compound & symmetry & system & theory & remark & result \\
\hline
amorphous SiO$_2$ surface carrying 4.1 × 10¹⁴ OH/cm² & - & band of the rock of CH3 bonded to Si (mixed with the antisymmetric Si-C stretch of CH3 bonded to Si; the 3rd highest in wavenumber of 3 such; one mode per cell) at the reacting site after the step O-H* + SiMe3(NEt2) → O-SiMe2(NEt2)* + CH4, A$_{cell}$ = 1.5 nm² & r2SCAN+rVV10 & one small patch, and a learned potential made the glass; the product may have lower forms & proportion of the band due to the named motion 56 % \\
solid Al2(NMe2)4(Me)2 & - & molecular crystal, space group P21/c, 4 formula units per primitive cell, hypothetical packing copied from the Ga analogue, an ordered model of a disordered crystal & rev-vdW-DF2 & this method missed its lab check on differences between like compounds; melting and decomposition are ignored; this method overstates metal-organics' vapor pressures, on average over tenfold; this functional's sublimation energies depend on the pseudopotentials & log10 of the 25 °C saturation vapor pressure in Pa -1.9; log10 of the 50 °C saturation vapor pressure in Pa -0.5; log10 of the 100 °C saturation vapor pressure in Pa 1.7; log10 of the 150 °C saturation vapor pressure in Pa 3.4; sublimation point at 1 Torr 384 K \\
gas-phase reaction of (1,3-butadiene)(cyclopentadienyl)rhodium with CH$_3$SH to form Rh(CH$_2$CHCHCH$_2$)(CH$_3$S) and cyclopentadiene & - & - & transition-state theory with Eckart tunneling on ωB97M-V//ωB97X-D3(BJ) & this method missed its lab check on rates; part of the path wasn't followed, so the barrier may be higher & common logarithm of the limiting high-pressure reaction probability per collision at 100 °C -19.8; common logarithm of the limiting high-pressure reaction probability per collision at 200 °C -16.8; common logarithm of the limiting high-pressure reaction probability per collision at 300 °C -14.8; common logarithm of the limiting high-pressure reaction probability per collision at 400 °C -13.3 \\
OH adsorbed on Mo(110) precovered with 1.1 PhMe per nm² & - & lateral cell area: 1.75 nm² & rev-vdW-DF2 & - & smallest bond length between O of the adsorbate and Mo of the surface 2.14 Å; intramolecular O–H bond length of the adsorbed species 0.97 Å \\
transition state for the gas-phase protolysis reaction PtF$_6$ + N$_2$H$_4$ → Pt(NH$_2$NH)F$_5$ + HF & - & reaction in the triplet state & ωB97X-D3(BJ) & - & length of the breaking Pt–F bond 2.57 Å; Mayer bond order of the breaking Pt–F bond 0.18; length of the breaking H–N bond 1.58 Å; Mayer bond order of the breaking H–N bond 0.12; r(Pt–N) for the bond being formed 2.73 Å; MBO of the forming Pt–N bond 0.27 \\
bare (001) surface of monoclinic HfO$_2$ & - & C atom (in C3H7O; bonded to H, O and 2 C) of reacted iPrOH (split into C3H7O (on Hf) and H (on O)), 0.95 nm⁻² coverage & PBEsol ΔSCF on r2SCAN+rVV10 geometries & its lab check passed, but had no case like this; the surface is metastable, as it has a lower form; other products may be lower & binding energy E$_b$ of the carbon 1s level with respect to the vacuum level of the surface without adsorbates (calibrated to one measured line) 291.83 eV \\
amorphous phase of In-Ga-Zn-O with 3:1:1 cation stoichiometry & - & O atom (bonded to 3 In and 1 Zn at 1.97 to 2.24 Å), no defects, quench #8 & LAK on r2SCAN geometries & such values missed their lab check; a learned potential made the glass & ¹⁷O quadrupolar coupling constant C_Q -1.58 MHz \\
anatase TiO2 & I41/amd & N on O's site next to N on O's site, charge +1, spin 1/2, about Cs symmetry, nucleus: N with 1 N at 1.31 Å and 2 Ti at 1.90 to 1.93 Å, part of the defect, 1.31 Å from the atom with the most spin & r2SCAN on HSE06 geometries & this charge is never the stable one & ¹⁴N NQCC -3.00 MHz; N↑ − N↓ in the atom's Voronoi cell 0.296 electrons \\
indium zinc oxide (amorphous, 1 In per 5 Zn) & - & Zn atom (bonded to 4 O; 3.79 Å from the defect) at an O vacancy holding one H (charge -1; as H on metal; the missing O was bonded to 4 Zn; nearest metals Zn at 1.7 Å, Zn at 1.8 Å, Zn at 1.9 Å, Zn at 2.1 Å and Zn at 3.2 Å) & r2SCAN meta-GGA & such values missed their lab check; a learned potential made the glass; it may ionize in a larger cell; metals trap two of the electrons, and in HSE06 such forms are almost never as stable as charge +1 & ⁶⁷Zn quadrupole coupling constant (C_Q) -23.1 MHz; EFG asymmetry parameter η 0.52 \\
beta-Ga2O3 & C2/m & Zn on Ga's site next to interstitial H, in its lowest form at each charge & r2SCAN meta-GGA & the supercell may bias an open shell's anisotropy; not checked against measurements & ∂E^f/∂ε$_{biax}$, (001) plane, tensile ε > 0, q = +1, E$_F$ = VBM -91 meV/%; strain derivative of the defect formation energy under uniaxial tension along [100], charge state +1, Fermi level at the VBM -43 meV/% \\
amorphous In-Ga-Zn oxide (In:Ga:Zn = 3:2:1) & - & Ga atom (bonded to 5 O at 1.91 to 2.01 Å), defect-free, quenched sample 5 & r2SCAN with semicore states & such values missed their lab check; a learned potential made the glass & C_Q(⁷¹Ga) 19.6 MHz \\
the second transition state in the aqueous cleavage of the Si-N bond of Si(SiH3)2(NH2)-NHSiH3 (a cluster model of silicon-rich nitride) by H3PO4 & - & 3 further explicit waters, etchant at 1 mol/L, associative path; at this point: H transfer & ωB97M-V/SMD//B3LYP-D4 & - & WBI(Si–N_leaving) 0.69; IAO-derived charge of the silicon center 0.89 e; IAO charge q(N) of the leaving atom -1.04 e \\
bare In0.5Ga0.5As(110) & - & O atom (bonded to O, and to Ga and In of the surface) of intact adsorbed O2, coverage 0.69 per nm² & r2SCAN ΔSCF on r2SCAN+rVV10 geometries & not checked against measurements; the alloy is an ordered stand-in; a bond of the surface opens & initial-state contribution to the O 1s core-level shift relative to O bonded to 2 H in gas-phase H$_2$O 1.71 eV \\
amorphous In-Ga-Zn oxide (In:Ga:Zn = 1:3:6) & - & Zn atom (bonded to 4 O; 2.54 Å from the defect) at interstitial H (charge -1; as H on metal; nearest metals In at 1.8 Å, Zn at 1.9 Å, Zn at 2.5 Å, Zn at 3.0 Å and Zn at 3.0 Å) & r2SCAN meta-GGA & not checked against measurements; a learned potential made the glass; usually not the lowest form at this charge; without the cell's charged background, about 0.2 eV higher per unit of positive charge; with the core hole its sign may differ & ΔE$_B$(Zn 1s, initial state) with respect to the pristine-film Zn average 0.22 eV; initial-state Zn 1s core-level binding energy shift relative to the same atom in the defect-free structure -0.01 eV \\
a shorted capacitor of tetragonal (P4mm) PbZr0.5Ti0.5O3 (001) between Cu(001) electrodes & - & 16 cation planes thick, ending in (Zr,Ti)O2 below and PbO above, ordered alloy, fcc Cu strained to fit the film, single domain, at the bottom electrode & r2SCAN+rVV10 & this method missed its lab check; an interface reacted; includes any change in the interface's bonding & Φ$_n$(P away from electrode) − Φ$_n$(P toward electrode) 1.08 eV; screening length λ$_{eff}$ 0.060 Å \\
acetylacetone (enol) adsorbed on bare GaP(110) & - & coverage 0.80 per nm², intact & r2SCAN+rVV10 & this method missed its lab check & E$_{ads}$ (negative for stable adsorption) -1.16 eV \\
a free-standing (110) film of 2 cation layers cut from tetragonal (P42/nmc) Hf0.5Zr0.5O2 & - & indexed on a 3.6 × 3.6 × 5.2 Å cell, Hf and Zr in alternate planes, in-plane lattice relaxed, with areas as cut, bare & one-shot HSE06 on r2SCAN+rVV10 orbitals and geometries & not checked against measurements; the film left that phase as it relaxed, and what it became depends on the search & surface excess energy per unit area relative to the parent crystal, averaged over both sides 0.570 J/m^2; relative energy ΔE referenced to monoclinic P21/c bulk 592.6 meV per cation \\
amorphous InGaZnO$_4$ surface carrying 6.9 × 10¹⁴ OH/cm² & - & loss peak (mostly the bend of OH bonded to Al and In) in the infrared difference spectrum (after less before, reacting groups only, field normal to the surface, 20 cm-1 line width) of the step O-H* + O-AlCl2* → (O)2AlCl* + HCl (earlier: AlCl3 monomer binds at O-H and loses Cl as HCl), A$_{cell}$ = 1.2 nm² & r2SCAN+rVV10 & not checked against measurements; one small patch, and a learned potential made the glass; other bonds also changed, which the equation doesn't show; the product may have lower forms & decrease in IR intensity per cell (single-line equivalent, matched by peak height) 6.1 km/mol \\
scission of surface-bound CHCCH into surface-bound CHC and CH on the Hf/N termination of HfN(100) & - & - & RPBE//rev-vdW-DF2 & not checked against measurements & reaction energy with each species adsorbed separately 1.54 eV \\
ZrSiO4 & I41/amd & In migration by the interstitial mechanism, path: the lowest for long-range travel along one line, charge +3 & DFT (PBEsol) & a rival form or path lies close; not checked against measurements & lowest principal component of the activation elastic dipole tensor, transition state minus the orientation average of the ground state (positive if the crystal expands) -18.2 eV; middle eigenvalue of ΔP = P$_{saddle}$ − ⟨P$_{ground}$ state⟩, with ⟨ ⟩ the average over orientations (positive for lattice expansion) 4.3 eV; max. principal value of the migration dipole tensor, transition state minus orientational average of the ground state (> 0 for expansion) 6.1 eV \\
monoclinic ZrO2 & P21/c & interstitial N, net spin 0 μB at charge -1 and 1 μB at charge -2 & DD-r2SCAN & a lower electronic state was found; one charge is never the lowest (negative U); one vibration describes it poorly; the host also self-traps holes; such values missed their lab check & emission bandwidth at 0 K for hole capture by a center of charge -2 0.48 eV \\
TiSi2 & Fddd & Os migration by the vacancy mechanism, on Ti's site, paired with a vacancy of Ti, axes a < b < c & optB86b-vdW on r2SCAN geometries & the same calculation in r2SCAN missed its lab check & activation energy of diffusion at a fixed vacancy concentration 3.91 eV \\
wurtzite GaN & P6$_3$mc, #186 & pair made of a Be-for-Ga substitution and a missing Ga atom (Be$_\text{Ga}$–V$_\text{Ga}$), total magnetic moment 2 μB for q = 0 and 3 μB for q = -1 & DD-r2SCAN & the same atoms are lower as another defect; may be a broken-symmetry spin state; the spin is unsure & (0/1−) thermodynamic transition level above the valence band edge 1.36 eV; (0/1−) thermodynamic transition level below the conduction band edge 2.33 eV \\
wurtzite AlN & - & S-for-N substitution (S$_\text{N}$), total magnetic moment 0 μB for q = +1 and 1 μB for q = 0 & r2SCAN meta-GGA & such energies were too low in their lab check & optical ionization energy (vertical) for electron detrapping from charge 0 1.65 eV; vertical emission energy for radiative hole capture at charge state 0 3.26 eV \\